Calculated properties

Q: What does HSE06 on r²SCAN geometries give for an O atom (bonded to 3 In; 2.66 Å from the defect) at an O vacancy (charge +2; the missing O was bonded to 4 In; nearest metals In at 2.3 Å, In at 2.4 Å, In at 2.5 Å, In at 2.8 Å and In at 3.0 Å) in amorphous In-Ga oxide (In:Ga = 2:1) (remark: such values missed their lab check; a learned potential made the glass)?
A: The quadrupole coupling C_Q of ¹⁷O is 5.70 MHz.

Task: estimate the LAK on r²SCAN geometries result for an O atom (bonded to 2 In and 1 Zn; 3.50 Å from the defect) at an O vacancy (charge +2; the missing O was bonded to 3 In and 1 Zn; nearest metals In at 2.0 Å, Zn at 2.3 Å, In at 2.4 Å, In at 2.7 Å and In at 3.5 Å) in a-InZnO (In:Zn = 1:3) (remark: such values missed their lab check; a learned potential made the glass; includes a lasting rearrangement of the glass).
Answer: quadrupole coupling C_Q of ¹⁷O 4.14 MHz

Task: estimate the r2SCAN meta-GGA result for an O atom (bonded to 1 In and 2 Ga; 2.76 Å from the defect) at an O vacancy holding one H (charge +1; as H on metal; the missing O was bonded to 1 In and 2 Ga; nearest metals Ga at 1.6 Å, In at 2.3 Å, Ga at 2.7 Å, Ga at 2.9 Å and Ga at 3.2 Å) in a-InGaO (In:Ga = 1:5) (remark: such values missed their lab check; a learned potential made the glass; includes a lasting rearrangement of the glass).
Answer: quadrupole coupling C_Q of ¹⁷O -4.79 MHz and field-gradient asymmetry η 0.72

Q: What does LAK on r²SCAN geometries give for an O atom (bonded to 2 In and 1 Ga at 1.83 to 2.10 Å) in amorphous In-Ga-Zn oxide (In:Ga:Zn = 5:1:6) (defect-free, quenched sample 5) (remark: such values missed their lab check; a learned potential made the glass)?
A: The quadrupole coupling C_Q of ¹⁷O is 4.22 MHz.

Q: What does LAK on r²SCAN geometries give for an O atom (bonded to 3 In and 1 Zn; 3.11 Å from the defect) at an O vacancy with one H 2.2 Å away (charge -1; as H on metal; the missing O was bonded to 2 In and 1 Zn; the metals nearest to the vacant site are Zn at 1.7 Å, In at 1.7 Å, In at 1.9 Å, Zn at 3.1 Å and Zn at 3.5 Å) in a-InZnO (In:Zn = 1:1) (remark: such values missed their lab check; a learned potential made the glass; it may ionize in a larger cell; metals trap two of the electrons, and in HSE06 such forms are almost never as stable as charge +1)?
A: The quadrupole coupling C_Q of ¹⁷O is -1.88 MHz.

Task: estimate the LAK on r²SCAN geometries result for an O atom (bonded to 4 In; 3.36 Å from the defect) at an O vacancy holding one H (charge -1; as H on metal; the missing O was bonded to 3 In; nearest metals In at 1.9 Å, In at 2.0 Å, In at 2.4 Å, In at 3.0 Å and Ga at 3.5 Å) in non-crystalline In–Ga–Zn oxide with [In]:[Ga]:[Zn] = 3:2:1 (remark: such values missed their lab check; a learned potential made the glass; metals trap two of the electrons, and in HSE06 such forms are almost never as stable as charge +1).
Answer: quadrupole coupling C_Q of ¹⁷O -2.07 MHz

Task: estimate the HSE06 on r²SCAN geometries result for an O atom (bonded to 1 In and 2 Ga; 2.90 Å from the defect) at an O vacancy (charge +2; the missing O was bonded to 3 Ga; nearest metals Ga at 1.6 Å, Ga at 2.3 Å, Ga at 3.0 Å, Ga at 3.2 Å and Ga at 3.3 Å) in non-crystalline In–Ga–Zn oxide with [In]:[Ga]:[Zn] = 1:4:1 (remark: such values missed their lab check; a learned potential made the glass; includes a lasting rearrangement of the glass).
Answer: quadrupole coupling C_Q of ¹⁷O 4.86 MHz

Task: estimate the LAK on r²SCAN geometries result for an O atom (bonded to 3 Ga; 3.50 Å from the defect) at interstitial H (charge +1; as a hydroxyl; nearest metals Ga at 2.4 Å, Zn at 2.6 Å, Ga at 2.6 Å, Zn at 3.1 Å and Ga at 3.1 Å) in a-GaZnO (Ga:Zn = 5:1) (remark: such values missed their lab check; a learned potential made the glass; includes a lasting rearrangement of the glass).
Answer: quadrupole coupling C_Q of ¹⁷O 5.39 MHz

Q: What does r²SCAN with semicore states give for an O atom (bonded to 1 Ga and 2 Zn at 1.84 to 1.99 Å) in a-GaZnO (Ga:Zn = 1:1) (pristine, quenched model 5) (remark: such values missed their lab check; a learned potential made the glass)?
A: The quadrupole coupling C_Q of ¹⁷O is 4.51 MHz.

Task: estimate the HSE06 on r²SCAN geometries result for an O atom (bonded to 3 In; to 3 In and 1 Ga without the defect; 2.68 Å from the defect) at an O vacancy (charge +2; the missing O was bonded to 4 In; nearest metals In at 2.2 Å, In at 2.6 Å, In at 2.7 Å, In at 3.1 Å and In at 3.6 Å) in non-crystalline In–Ga–Zn oxide with [In]:[Ga]:[Zn] = 3:1:1 (remark: such values missed their lab check; a learned potential made the glass).
Answer: quadrupole coupling C_Q of ¹⁷O 4.45 MHz

Q: What does HSE06 on r²SCAN geometries give for an O atom (bonded to 4 Zn; 3.05 Å from the defect) at an O vacancy holding two H (charge +2; as one H on metal and a hydroxyl; the missing O was bonded to 4 Zn; nearest metals Zn at 1.9 Å, Zn at 1.9 Å, Zn at 2.3 Å, Zn at 2.9 Å and Zn at 3.1 Å) in a-GaZnO (Ga:Zn = 1:5) (remark: such values missed their lab check; a learned potential made the glass)?
A: The quadrupole coupling C_Q of ¹⁷O is 2.17 MHz.

Task: estimate the HSE06 on r²SCAN geometries result for an O atom (bonded to 2 In and 1 Ga; 3.45 Å from the defect) at an O vacancy (charge +2; the missing O was bonded to 3 Ga; nearest metals Ga at 2.2 Å, Ga at 2.2 Å, Ga at 2.8 Å, Ga at 2.9 Å and Ga at 3.5 Å) in a-InGaO (In:Ga = 1:1) (remark: such values missed their lab check; a learned potential made the glass).
Answer: quadrupole coupling C_Q of ¹⁷O 6.42 MHz

Task: estimate the HSE06 on r²SCAN geometries result for an O atom (bonded to 2 Ga and 1 Zn; to 3 Ga without the defect; 1.51 Å from the defect) at an O vacancy (charge +2; the missing O was bonded to 1 Ga and 2 Zn; nearest metals Zn at 1.8 Å, Ga at 1.9 Å, Zn at 2.2 Å, Ga at 3.1 Å and Zn at 3.4 Å) in a-GaZnO (Ga:Zn = 1:2) (remark: such values missed their lab check; a learned potential made the glass; includes a lasting rearrangement of the glass).
Answer: quadrupole coupling C_Q of ¹⁷O 6.11 MHz

Q: What does LAK on r²SCAN geometries give for an O atom (bonded to 3 Ga; 2.77 Å from the defect) at an O vacancy holding one H (charge -1; as H on metal; the missing O was bonded to 2 Ga and 2 Zn; nearest metals Ga at 1.6 Å, Zn at 1.7 Å, Zn at 2.0 Å, Ga at 2.5 Å and Zn at 3.4 Å) in a-InGaZnO4 (cooling rate 3 K/ps) (remark: such values missed their lab check; a learned potential made the glass; it may ionize in a larger cell; metals trap two of the electrons, and in HSE06 such forms are almost never as stable as charge +1)?
A: The quadrupole coupling C_Q of ¹⁷O is 5.79 MHz.

Q: What does r2SCAN meta-GGA give for an O atom (bonded to 1 In, 1 Ga and 2 Zn; 3.31 Å from the defect) at an O vacancy holding one H (charge -1; as H on metal; the missing O was bonded to 1 In, 1 Ga and 2 Zn; nearest metals Zn at 1.5 Å, Ga at 1.7 Å, Zn at 2.0 Å, In at 2.6 Å and Ga at 3.5 Å) in non-crystalline In–Ga–Zn oxide with [In]:[Ga]:[Zn] = 1:3:6 (remark: such values missed their lab check; a learned potential made the glass; metals trap two of the electrons, and in HSE06 such forms are almost never as stable as charge +1)?
A: The quadrupole coupling C_Q of ¹⁷O is -2.37 MHz and the field-gradient asymmetry η is 0.67.

Task: estimate the r2SCAN meta-GGA result for an O atom (bonded to 2 In and 2 Ga; 3.66 Å from the defect) at interstitial H (charge +1; as a hydroxyl; nearest metals Ga at 2.5 Å, Ga at 2.7 Å, Ga at 2.7 Å, In at 2.7 Å and Ga at 3.3 Å) in amorphous In-Ga oxide (In:Ga = 1:2) (remark: such values missed their lab check; a learned potential made the glass).
Answer: quadrupole coupling C_Q of ¹⁷O 4.59 MHz and field-gradient asymmetry η 0.47